With r²SCAN on r²SCAN+rVV10 geometries, we obtain for a surface O atom (bonded to Zn and 2 Ga, and to Ta of the adsorbate; 0.6 Å below the adsorbate-free surface's top heavy atom) beside the adsorbed product of the step O-H* + O-Ta(NtBu)(NEt2)2* → (O)2Ta(NtBu)(NEt2)* + HNEt2 (earlier: Ta(NtBu)(NEt2)3 binds at O-H and loses NEt2 as HNEt2) on amorphous InGaZnO₄ with 6.9 OH groups/nm² (coverage = 0.86/nm2) (remark: one small patch, and a learned potential made the glass; the surface is metastable, as it has a lower form; the product may have lower forms) a Bader charge of O (ground state) of -1.30 e and a Bader charge of O (with the core hole, counting its charge) of -0.80 e. With r²SCAN, we obtain for a Zn atom (bonded to 4 O at 1.88 to 2.40 Å) in amorphous Ga-Zn oxide (Ga:Zn = 1:2) (defect-free, quenched sample 4) (remark: such values missed their lab check; a learned potential made the glass) a quadrupole coupling C_Q of ⁶⁷Zn of 47.6 MHz and a field-gradient asymmetry η of 0.73. Calculations on the reaction SiClF2* → SiF2* + Cl* on Si-terminated HfSi(210) (axes b < c < a) with optB88-vdW//rev-vdW-DF2 (remark: not checked against measurements) yield a reaction energy (each species adsorbed separately) of -0.07 eV. Calculations on a C atom (bonded to H and 2 C, and to 3 W of the surface) of intact adsorbed (benzene)(1,3-cyclohexadiene)ruthenium on clean W(110) surface (coverage = 0.88/nm2) with RPBE ΔSCF on r²SCAN+rVV10 geometries (remark: its lab check passed, but had no case like this; partly dissociated, with a bond stretched by over 18%) yield a core-level C 1s binding energy (from the Fermi level, calibrated to one measured line) of 284.78 eV. With CCSD(T)//ωB97X-D3(BJ), we obtain for gaseous InMe2(SiCl3) (name: dimethyl(trichlorosilyl)indium) (remark: not checked against measurements) a vertical ionization energy of 9.15 eV, an adiabatic ionization energy of 8.23 eV, a vertical electron affinity of 0.67 eV, an adiabatic electron affinity of 1.32 eV and an anion vertical detachment energy of 2.14 eV. With HSE06-D3(BJ)//r²SCAN+rVV10, we obtain for the etch step (*O)SiF(CH3)2 + H2O(g) → *OH + SiF(CH3)2(OH)(g) (H2O breaking the last Si-O back bond) on SiO₂(101) surface in the α-cristobalite phase with a silanol number of 4.9 OH/nm² (single silanols) (periodic slab with a lateral area of 1.63 nm²) (remark: not checked against measurements) an adsorption energy before reaction (negative if bound) of -0.65 eV, a reaction energy (from the separated reactants to the separated products) of 0.53 eV, a reaction energy (from the separated reactants to the adsorbed products, before desorption) of -0.31 eV and a desorption energy of the gaseous product of 0.84 eV. With one-shot HSE06 on r²SCAN+rVV10 orbitals and geometries, we obtain for a T-phase (P42/nmc) Hf₀.₅Zr₀.₅O₂ (101) film with 6 layers of metal ions and vacuum on both sides (indexed on a 3.6 × 3.6 × 5.2 Å cell, Hf and Zr in alternate planes, with 2 H2O taken up on each face, doped with 2 Gd for Hf and 1 O vacancy per 45 Å² cell, dopants in the second cation layer at the face with the higher vacuum level before doping) (remark: not checked against measurements; includes a lasting rearrangement of the host; includes a move of the O vacancy to the surface; sensitive to the arrangement of H; the k-mesh can miss a band edge; 4f levels left out) an ionisation energy (face with the higher vacuum level before doping) of 6.27 eV, an ionisation energy (face with the lower vacuum level before doping) of 7.71 eV, an electron affinity (face with the higher vacuum level before doping) of 1.02 eV, an electron affinity (face with the lower vacuum level before doping) of 2.46 eV and a theoretical band gap (counting any surface states) of 5.25 eV. Calculations on one impact of a neutral 25 eV Ar atom on β-Si₃N₄ (0001) face with 6.0 Si–H/nm² plus 6.0 NH/nm² (normal incidence, aimed 0.1 Å from the highest Si atom, on a line passing 0.90 Å from an H 1.0 Å above the top and 0.10 Å from an Si 0.1 Å below the top, slab at 0 K, depths below the host's highest atom, negative above it) with r²SCAN molecular dynamics (remark: one trajectory, not a mean) yield a distance from the projectile to its nearest atom (at 55.2 fs) of 1.97 Å, a distance from the projectile to its nearest atom (at 72.6 fs) of 2.50 Å and a distance from the projectile to its nearest atom (at 89.8 fs) of 3.09 Å. Calculations on a substitutional Zn impurity at the Ga site (Zn_{Ga}) in ordered Ga₀.₂₅Al₀.₇₅P in P4̄3m, cubic (ordered phase of the alloy) with r²SCAN with HSE06 band edges (remark: a further charge may be stable; this method missed its lab check) yield a highest stable charge of 0.00 e and a lowest stable charge of -1 e. Calculations on dissociation of adsorbed SiBrI₃ into SiBrI₂* and I* on Si-terminated Mo₅Si₃(110) with r²SCAN+rVV10//rev-vdW-DF2 (remark: the same calculation in rev-vdW-DF2 missed its lab check; the barrier may be too low, as DFT didn't follow the whole path) yield an activation barrier from the adsorbed reactant of 0.39 eV and an energy of the transition state relative to the gas-phase reactant of -2.14 eV. With r²SCAN on HSE06 geometries, we obtain for N on O's site next to interstitial Ga in beta-Ga2O3 in C2/m (charge +1, spin 1/2, on the O site with 3 Ga at a mean 1.87 Å, about Cs symmetry, nucleus: O with 3 Ga at 1.84 to 1.98 Å, 3.08 Å from the atom with the most spin, mean of 2 alike) (remark: this charge is never the stable one; in a test radical the isotropic part was over 25% off the all-electron value) an isotropic ¹⁷O hyperfine coupling a of -78.8 MHz and an axial ¹⁷O hyperfine coupling b (A∥ = a + 2b) of -11.6 MHz. Calculations on Si_Hf near the a-HfO₂/a-In₃GaZn₂O₈ interface (within a-HfO₂, 2.5 Å beyond interface 1, first shell of 8 O) with HSE (remark: one site in one model; shallow levels aren't counted) yield a stable charge with the Fermi level at the VBM of amorphous In3GaZn2O8 of 4 e and a stable charge with the Fermi level at the CBM of amorphous In3GaZn2O8 of 0.00 e. Calculations on the reaction Mo((CH3)3CN)2Cl2* → Mo((CH3)3CN)2Cl* + Cl* on Mo(110) precovered with 11.4 O per nm² (1.75 nm² cell) with rev-vdW-DF2 (remark: this method missed its lab check on clean surfaces' barriers; the layer rearranges into a higher form than its reference, and a lower one may exist; it may split as it lands; the layer has a lower arrangement that the search missed; the barrier may be too high, as the path starts above the reactants' lowest state) yield an activation barrier from the adsorbed reactant of 0.85 eV. Calculations on cyclo[CH2CH2CH2CHCH] adsorbed on Hf/N-terminated HfN(100) with optB88-vdW//rev-vdW-DF2 (remark: the same calculation in rev-vdW-DF2 missed its lab check) yield an adsorption energy (negative if bound) of -1.32 eV and a formation energy (against CH4(g) and H2(g)) of 3.48 eV. Calculations on the reaction AlCl3* → AlCl2* + Cl* on Al-terminated γ-TiAl(110) precovered with 4.4 N(CH3)2 per nm² (simulation cell of 1.37 nm² in the surface plane) with RPBE//rev-vdW-DF2 (remark: the saddle has no imaginary mode on a rigid slab; the layer rearranges into a higher form than its reference, and a lower one may exist; it binds differently on the clean surface) yield an energy of the transition state less that on the clean surface, both relative to the gas of 2.10 eV. With rev-vdW-DF2, we obtain for the reaction Rh(cod)(Cp)* → Rh(cod)* + (Cp)* on Rh(211) precovered with 7.9 NH per nm² (1.78 nm² cell, cod: 1,5-cyclooctadiene) a Rh-C distance in the transition state (breaking bond) of 2.97 Å, a magnitude of the transition state's imaginary frequency (rigid slab) of 95 cm-1, a net Bader charge on the adsorbate in the transition state of -0.21 e and a zero-point correction to the forward barrier of -0.06 eV. Calculations on the gas-phase ion-pair formation e⁻ + NbCl4(SMe) → NbCl4⁻ + SMe⁺ (rearranged) + e⁻ with CCSD(T)//ωB97X-D3(BJ) (remark: not checked against measurements; some of this molecule's thresholds have a large triples correction) yield a thermochemical threshold energy at 0 K of 7.46 eV. Calculations on the reaction Ir(EtCp)(chd)* → Ir(cyclo[C(CHCH3)CHCHCHCH])(chd)* + H* on Ir(211) precovered with 7.7 NH per nm² (1.82 nm² cell, chd: 1,3-cyclohexadiene) with r²SCAN+rVV10//rev-vdW-DF2 (remark: the same calculation in rev-vdW-DF2 missed its lab check on clean surfaces' barriers; an adsorbate's ring lies on the surface, and has nearly left its metal) yield an activation barrier from the adsorbed reactant of 1.02 eV. With ωB97M-V//ωB97X-D3(BJ), we obtain for gaseous MoClF3 (remark: the singlet is spin-contaminated, so the true gap may be twice this) an energy of the singlet relative to the triplet of 37.1 kJ/mol. With r²SCAN, we obtain for Ca diffusion by exchange with a vacancy in MoC in P6̄m2, hexagonal (Mo-site substitutional–vacancy pair, vacancy also on the Mo site) (remark: not checked against measurements; activation energies built on it missed their lab check) a migration barrier (within the (001) plane) of 3.81 eV, a upper bound on the migration barrier (in all three dimensions) of 3.99 eV and a top of the highest hop in which the guest moves (above the lowest guest-vacancy pair) of 1.11 eV. Calculations on the reaction CH2OH* → CH2* + OH* on Si-terminated ZrSi2(021) (axes c < a < b) with harmonic transition-state theory on r²SCAN+rVV10//rev-vdW-DF2 (remark: the same calculation in rev-vdW-DF2 missed its lab check on barriers) yield a log10 of the forward rate constant in s⁻¹ (200 °C) of 2.0, a log10 of the forward rate constant in s⁻¹ (300 °C) of 4.0, a log10 of the forward rate constant in s⁻¹ (400 °C) of 5.5 and a log10 of the backward rate constant in s⁻¹ (300 °C, per site at unit coverages) of -8.8. With transition-state theory with Eckart tunneling on PW6B95-D3(BJ)//ωB97X-D3(BJ), we obtain for the protonolysis reaction Ni(CH₂CHCH₂)₂(g) + PH₃(g) → Ni(CH₂CHCH₂)(PH₂)(g) + CH₃CHCH₂(g) (remark: the same calculation in ωB97M-V missed its lab check on rates) a log10 of the rate constant in cm³ molecule⁻¹ s⁻¹ (100 °C, high-pressure limit) of -26.9, a log10 of the rate constant in cm³ molecule⁻¹ s⁻¹ (200 °C, high-pressure limit) of -24.0, a log10 of the rate constant in cm³ molecule⁻¹ s⁻¹ (300 °C, high-pressure limit) of -22.1 and a log10 of the rate constant in cm³ molecule⁻¹ s⁻¹ (400 °C, high-pressure limit) of -20.7. With HSE, we obtain for O vacancy decorated with 2 H atoms near the (001) interface of monoclinic HfO₂ on amorphous SiO₂ (interface 1, 5.9 Å deep in the monoclinic HfO₂) (remark: one site in one model; a metastable level; an unsure charge correction; its depth differs with its charge; this method missed its lab check) a transition level above valence band of monoclinic HfO2 (-3/-4) of 5.59 eV. With RPBE//rev-vdW-DF2, we obtain for the transfer of one hydrogen atom from SiH₂I₂* to the surface, leaving SiHI₂*, on NiSi(111) (Ni/Si-terminated, 8.6 preadsorbed CO/nm²) (simulation cell of 1.16 nm² in the surface plane) (remark: the surface itself rearranges; the layer rearranges into a higher form than its reference, and a lower one may exist; the barrier may be too low, as DFT didn't follow the whole path) a reverse activation barrier from the separately adsorbed products of 1.85 eV and an energy of the transition state relative to the gas-phase reactant of 3.25 eV. Calculations on an ordered monolayer of the carboxylic acid C12H24O2 (R-COOH → RCOO* + ½ H2, R = undecyl) on bare Au(111) surface with optB88-vdW on rev-vdW-DF2 geometries (remark: this kind of calculation missed its lab check; without the herringbone reconstruction) yield a packing density with the lowest energy per molecule (out of 3.92, 4.58 and 5.49) of 5.49 molecules/nm². Calculations on the (44-81) twin boundary in WC-type TaN with RPBE (remark: not checked against measurements; a lower structure may exist) yield a work of separation of 3.28 J/m². With GGA-PBEsol, we obtain for the densely packed, square-faceted A step on the (111) facet of Ni in Fm3̄m, cubic (non-reconstructed (112) vicinal slab, 1 ML step height, 5.7 Å terrace width) (remark: the same calculation in r2SCAN+rVV10 missed its lab check) a step formation energy per period of 449 meV and a step formation energy per length of 183.5 meV/Å. Calculations on Pt in an interstitial position (Ptᵢ) in theta-Al₂O₃ (most stable configuration on the diffusion path) with HSE (remark: not checked against measurements) yield a lowest principal value of the elastic dipole (positive if it expands the crystal) (charge 0) of 16.6 eV, a middle principal value of the elastic dipole (positive if it expands the crystal) (charge 0) of 25.5 eV and a highest principal value of the elastic dipole (positive if it expands the crystal) (charge 0) of 31.7 eV. With HSE06 on r²SCAN+rVV10 geometries, we obtain for S-doped rutile TiO₂ (1 S replacing O in 16 formula units) (stress-free, space group Fmm2) (remark: not checked against measurements; the rutile cell can't hold a distortion that may lower it) a theoretical band gap of 2.46 eV. Calculations on Al on W's site (in the electrode's outer plane; nearest its centre are Al at 0.0 Å, O at 1.8 Å and W at 2.6 Å) in a stack of W(110)/amorphous HfO₂/W(110) with an excess of 6.2 O atoms nm⁻² with PBEsol on r²SCAN geometries (remark: atoms' shifts narrowly missed their lab check; one small model of the interface; the stack has a lower, rebuilt form) yield an initial-state W 4f binding-energy shift caused by the defect (one atom 3.3 Å from the defect's centre, the lower in value of 2 sorts there) of -0.07 eV, an initial-state W 4f binding-energy shift caused by the defect (one atom 3.3 Å from the defect's centre, the higher in value of 2 sorts there) of 0.05 eV, an initial-state Hf 4f binding-energy shift caused by the defect (one atom 3.3 Å from the defect's centre) of 0.02 eV and an initial-state O 1s binding-energy shift caused by the defect (one atom 3.8 Å from the defect's centre) of -0.08 eV. Calculations on an O atom (bonded to 3 Ga; 3.83 Å from the defect) at interstitial H (charge +1; as a hydroxyl; nearest metals Ga at 2.3 Å, Ga at 2.4 Å, In at 2.5 Å, Ga at 3.0 Å and In at 3.0 Å) in amorphous In-Ga oxide (In:Ga = 1:2) with HSE06 on r²SCAN geometries (remark: such values missed their lab check; a learned potential made the glass) yield a quadrupole coupling C_Q of ¹⁷O of 6.36 MHz. Calculations on the gas-phase reaction Pd(OH)[MeC(NMe)2] → Pd(OH) + MeC(NMe)2 (Me-amd: N,N'-dimethylacetamidinato) with r²SCAN-D4//ωB97X-D3(BJ) (remark: not checked against measurements) yield a bond dissociation energy at 0 K of 2.96 eV.